Simulation summary

Formula & Symmetry & Case & Method & Result \\
\hline
wurtzite-stannite Cu2ZnGeS4 & Pmn21 & +1.6% uniaxial strain along [010] & MACE-MPA-0+D3(BJ) (machine-learned potential) & strain energy 1.199 meV per atom; applied uniaxial stress (σ > 0 for tension) 1.316 GPa \\
Nb$_{10}$Ta & C2/m, #12 & under biaxial strain of +1% in the (001) plane & PET-OMat-S (machine-learned potential) & strain energy 1.033 meV per atom; mean in-plane stress σ$_∥$ (positive = tensile) 0.911 GPa \\
Sn$_2$Pb$_3$MgSe$_6$ & P3m1, #156 & under uniaxial strain of -2% in the [11$\bar{2}$0] direction & r2SCAN & strain energy 2.047 meV per atom; applied uniaxial stress (σ > 0 for tension) -1.213 GPa \\
HgAsSb & P3m1, #156 & under biaxial strain of +1% in the (0001) plane & SevenNet-0+D3(BJ) (machine-learned potential) & strain energy 0.604 meV per atom; mean in-plane stress σ$_∥$ (positive = tensile) 0.388 GPa \\
4H-germanium & - & under uniaxial strain of +2% in the [0001] direction & GFN1-xTB (tight binding) & strain energy 3.166 meV per atom; applied uniaxial stress (σ > 0 for tension) 2.028 GPa \\
Ni$_7$Co$_2$Fe$_3$ & C2, #5 & under biaxial strain of +2% in the (001) plane & PET-OMat-S (machine-learned potential) & strain energy 10.42 meV per atom; mean in-plane stress σ$_∥$ (positive = tensile) 7.296 GPa \\
MoMn$_2$N & R3m, #160 & under biaxial strain of +1% in the (11$\bar{2}$0) plane & CHGNet 0.3.0 (machine-learned potential) & strain energy 1.392 meV per atom; mean in-plane stress σ$_∥$ (positive = tensile) 1.897 GPa \\
LuCaLiF$_6$ & P3, #143 & under uniaxial strain of +1.6% in the [1$\bar{1}$00] direction & PBEsol & strain energy 0.539 meV per atom; applied uniaxial stress (σ > 0 for tension) 1.364 GPa \\